{"compound": "tetragonal MgZnGa", "space_group": "I4mm", "method": "PET-OMat-S (machine-learned potential)", "remark": "doubtful: it relaxed to a cell whose proportions differ from the given one's by over 8%; without LO-TO splitting", "highest phonon wavenumber at q = 0 (without LO–TO splitting) [cm⁻¹]": 264}
{"compound": "tetragonal Sr2HfNiO6", "space_group": "P4/mmm", "system": "-1.5% (110) biaxial strain", "method": "DFT-LDA", "remark": "doubtful: the average over energy may be far from the value at the Fermi level itself, and can even change the other way", "DOS near E_F (about ±0.2 eV) [states/eV per atom]": 0.994}
{"compound": "orthorhombic SrCaMgPAs", "space_group": "Cmc2_1", "system": "+3.6% (100) biaxial strain", "method": "HSE06 hybrid DFT", "calculated band gap E_g [eV]": 1.9}
{"compound": "τ-MnAl", "space_group": "P4/mmm", "method": "HSE06 hybrid DFT", "remark": "doubtful", "formation energy per atom [eV per atom]": -0.1, "measured": "MnAl (phase not stated): formation enthalpy = -43.4 kJ/mol"}